Computed values

formula  symmetry  case  theory  average distance d_avg from Br to the 6 nearest atoms [Å]
Rb₂I₂BrCl  P1̄  superlattice, 2/2 stacking  r2SCAN  3.402